Simulation summary

At the rev-vdW-DF2 level, the reaction Ru(CO)2* → Ru(CO)* + CO* on Ru/Si-terminated CsCl-type RuSi(110) precovered with 8.2 SiCl per nm² (lateral cell area: 0.97 nm²) (remark: this method missed its lab check on clean surfaces' barriers; the layer has a lower arrangement that the search missed; the barrier may be too high, as the path starts above the reactants' lowest state; the surface itself rearranges; the layer rearranges into a higher form than its reference, and a lower one may exist; the search may have missed a lower arrangement of the layer; the layer is metastable; no saddle was found on the path) shows a peak energy shift ΔE_peak vs. the clean surface (proposed path, gas-referenced energies) of 0.76 eV.

At the RPBE//rev-vdW-DF2 level, the reaction AlH(CH3)2* → AlH(CH3)* + CH3* on Al-terminated γ-TiAl(110) precovered with 7.3 I per nm² (lateral cell area: 1.37 nm²) (remark: the layer has a lower arrangement that the search missed; the barrier may be too high, as the path starts above the reactants' lowest state; the surface itself rearranges; counts from the reactant's rearranged layer; the top may be too high, as its layer is in a higher form than the reactant's; the search may have missed a lower arrangement of the layer; may include a further rebuilding of the surface; no saddle was found on the path; it binds differently on the clean surface; the clean surface's value is doubtful) shows a peak energy shift ΔE_peak vs. the clean surface (proposed path, gas-referenced energies) of 2.02 eV.

At the optB88-vdW//rev-vdW-DF2 level, the TaCl4–Cl bond-breaking step TaCl5* → TaCl4* + Cl* on Al-terminated Al3Ta(110) with 5.0 C2H5 nm⁻² preadsorbed (lateral cell area: 1.4 nm²) (remark: the same calculation in rev-vdW-DF2 missed its lab check on clean surfaces' barriers; the layer rearranges into a higher form than its reference, and a lower one may exist; no saddle was found on the path; it binds differently on the clean surface) shows a peak energy shift ΔE_peak vs. the clean surface (proposed path, gas-referenced energies) of 2.35 eV.